First-principles data

With r2SCAN+rVV10, we obtain for TlPbPO4 (P21/m) a distance to the next valence band of 0.00 eV.
With r²SCAN, we obtain for Ba3O9W2 (R-3m, no. 166) a field gradient Vzz (W) of 12.7 ×10²¹ V/m² and a field gradient's asymmetry (W) of 0.00.
Calculations on BaCuSi2Zn (I-4m2, no. 119) with r²SCAN yield a states at the Fermi level per eV per atom of its element (Ba 5d) of 0.35, a states at the Fermi level per eV per atom of its element (Cu 3d) of 0.13, a states at the Fermi level per eV per atom of its element (Zn 3d) of 0.015 and a states at the Fermi level per eV per atom of its element (Si 3p) of 0.41.
With r²SCAN, we obtain for Cu2Si4Sr3 (C2/m, no. 12) an absorption of a small sphere in water (400 to 700 nm) of 15 μm²/μm³ and an absorption of a small sphere in water (700 to 1350 nm) of 8.0 μm²/μm³.
Calculations on Cl7Fr2P (Fm-3m, no. 225) with r2SCAN+rVV10 yield an electrons per atom (filled shells, P 3p) of 2.6, an electrons per atom (filled shells, Cl 3p) of 5.4 and a band centre from the valence band top (filled shells, Cl 3p) of -2.55 eV.
With r²SCAN, we obtain for AgAu2Ge (Fm-3m, no. 225) a states at the Fermi level per eV per atom of its element (Au 5d) of 0.049, a states at the Fermi level per eV per atom of its element (Ag 4d) of 0.035, a states at the Fermi level per eV per atom of its element (Ge 4s) of 0.007 and a states at the Fermi level per eV per atom of its element (Ge 4p) of 0.32.
Calculations on AsC2GaHf4 (P-6m2, no. 187) with r²SCAN yield a mean interband ε2 from 800 to 2500 nm of 18.
With r²SCAN, we obtain for Ba3Ir4Zn4 (I-43m) a nearest neighbours (Ir–Zn) of 2.51 Å and a nearest neighbours (Ba–Zn) of 3.25 Å.
Calculations on AlBaMg2 (Cmcm, no. 63) with r²SCAN yield a shear modulus of 18.8 GPa, a Young's modulus of 46.0 GPa, a Poisson ratio of 0.22, a density of 2.88 g/cm³, a hydrostatic bulk modulus of 26.6 GPa and a universal anisotropy index of 0.91.
With r²SCAN, we obtain for Na7O2I3 (I4/mmm) a calculated band gap of 2.91 eV.
With r2SCAN shifted to the HSE06 gap, we obtain for Bi2BrErO4 (P4/mmm, no. 123) a refractive index at long wavelengths of 2.27, an electronic permittivity of 5.16, a refractive index at 589 nm of 2.36, a birefringence at long wavelengths of 0.084, a birefringence at 589 nm of 0.085 and an onset of direct absorption at 1 per μm of 3.06 eV.
Calculations on Ba2UCmO6 (Fm-3m, no. 225) with HSE yield a calculated band gap of 3.89 eV.
With r²SCAN, we obtain for La2Ni4AgAs3 (P-4m2) a mean Bader basin volume (La) of 20.5 Å³, a mean Bader basin volume (Ni) of 13.6 Å³, a mean Bader basin volume (Ag) of 17.8 Å³ and a mean Bader basin volume (As) of 19.9 Å³.
With r2SCAN+rVV10, we obtain for C16H8F2N2O2 (P2_1/c, no. 14) an energy of formation of -0.23 eV/atom.
Calculations on Cs3PdS2 (R-3c, no. 167) with r2SCAN+rVV10 yield a hole mass (in the ab plane) of 8.5 m_e and a hole mass (along c) of 13 m_e.
Calculations on Sm6NiBr10 (P-1) with r2SCAN+rVV10 yield an electron mass (at 16° from b) of 0.45 m_e, an electron mass (at 18° from the normal to the bc plane) of 0.68 m_e and an electron mass (at 12° from the normal to the ab plane) of 2.2 m_e.
Calculations on Al2C (P6_3/mmc, no. 194) with r²SCAN yield a nearest neighbours (Al–C) of 2.07 Å.
With r2SCAN + SOC, we obtain for Ba3Lu2O9W (P-3m1, no. 164) a r2SCAN gap with the coupling of 2.37 eV.
Calculations on Al3Nb4 (P6/mmm, no. 191) with r²SCAN yield a bulk modulus of 165 GPa.
With r2SCAN+rVV10, we obtain for SSb (P-3m1, no. 164) a plasma frequency of 0.65 eV, a rms Fermi velocity of 3.11 ×10⁵ m/s, a resistivity times mean free path of 412 ×10⁻¹⁶ Ω m², a lowest plasma frequency of 0.09 eV, a highest plasma frequency of 0.79 eV and a resistivity times mean free path along best axis of 277 ×10⁻¹⁶ Ω m².
With r²SCAN, we obtain for Fe2Pt9Zn (P4/mmm, no. 123) (remark: metallic, and in good metals electrons carry most of the heat) a bulk over shear modulus of 2.65, a longitudinal sound speed of 4.50 km/s, a transverse sound speed of 2.25 km/s, a mean sound speed of 2.53 km/s, a Debye temperature of 307 K and a minimum lattice thermal conductivity of 0.84 W/(m K).
With r²SCAN, we obtain for CsO8P2Pa (P-3, no. 147) an electron density of states mass of 34 m_e, an effective density of conduction states at 300 K of 5e+21 per cm³, a distance to the next conduction band of 0.36 eV, a hole mass of 4.7 m_e, a hole density of states mass of 8.3 m_e and an effective density of valence states at 300 K of 5.9e+20 per cm³.
With r2SCAN+U, we obtain for AlMg30NiO32 (P4/mmm, no. 123) a nearest neighbours (Al–O) of 1.82 Å, a nearest neighbours (Mg–O) of 2.05 Å and a nearest neighbours (Ni–O) of 2.14 Å.
Calculations on In2PtSc (Cmcm, no. 63) with r²SCAN yield a shear modulus of 33.6 GPa, a Young's modulus of 91.3 GPa, a Poisson ratio of 0.36, a density of 9.45 g/cm³, a hydrostatic bulk modulus of 108 GPa and a universal anisotropy index of 2.8.